Calculated properties

Within r2SCAN, Ir16O48TiY7 (P31m, #157) is found to have an enthalpy of formation of -1.63 eV per atom.

Within r²SCAN+U, Na3Dy4AgCu24O32 (Im-3) is found to have an enthalpy of formation of -1.33 eV per atom.

HeCaSc4Ru6As6 (R3m) (no spin) was studied in r2SCAN, where its enthalpy of formation equals -0.64 eV per atom.

Na2SiH6 (P42/mnm) was studied in r2SCAN, where its enthalpy of formation equals -0.12 eV per atom.

Within r2SCAN, N3PdW2 (P-6m2, #187) is found to have an enthalpy of formation of -0.40 eV per atom.

BGe4RbSe10 (I-4, #82) was studied in r²SCAN+rVV10, where its enthalpy of formation equals -0.39 eV per atom.

Within PBEsol, Re2BC (P-3m1) is found to have an enthalpy of formation of -0.21 eV per atom.

Bi4AuTe3 (R-3m) was studied in r²SCAN+rVV10, where its enthalpy of formation equals -0.16 eV per atom.

Within r2SCAN, PdSe3Sr4 (R-3m, #166) is found to have an enthalpy of formation of -1.87 eV per atom.

Within r2SCAN, K6O12Si4Sr (C2/m, #12) is found to have an enthalpy of formation of -2.66 eV per atom.

Within r2SCAN, K2Nb4O9W (P4mm, #99) is found to have an enthalpy of formation of -2.44 eV per atom.

Within r2SCAN, Ca2Li2Sn2Te5 (P-3m1, #164) is found to have an enthalpy of formation of -1.08 eV per atom.

BiCr8TiSn7As7O48 (C2) was studied in r²SCAN+U, where its enthalpy of formation equals -1.89 eV per atom.

Ba5Nb5O14 (P2/m, #10) was studied in r2SCAN, where its enthalpy of formation equals -2.98 eV per atom.

Within r2SCAN, Dy4O5S (P-3m1, #164) is found to have an enthalpy of formation of -3.71 eV per atom.

CsH3O4Ti (R-3m, #166) was studied in HSE06, where its enthalpy of formation equals -1.90 eV per atom.

Rb2Re3N6H (P63/mcm) was studied in r²SCAN+rVV10, where its enthalpy of formation equals -0.08 eV per atom.

Within HSE06+D3, Mo17S36Tc (Amm2, #38) is found to have an enthalpy of formation of -0.94 eV per atom.

Fe3Ga4 (C2/m, #12) was studied in r2SCAN, where its enthalpy of formation equals -0.11 eV per atom.

Hf2Si4Ta3 (Pnma, #62) was studied in r2SCAN, where its enthalpy of formation equals -0.80 eV per atom.

S4Sc2Sn (Pnma, #62) was studied in r2SCAN, where its enthalpy of formation equals -1.67 eV per atom.

O14P2Te3 (R-3m, #166) was studied in r²SCAN+D4, where its enthalpy of formation equals -1.40 eV per atom.

Within r2SCAN, AlBeCaN4P (P31, #144) is found to have an enthalpy of formation of -1.27 eV per atom.

Within r2SCAN, Co2NiPt3 (C2/m, #12) is found to have an enthalpy of formation of -0.09 eV per atom.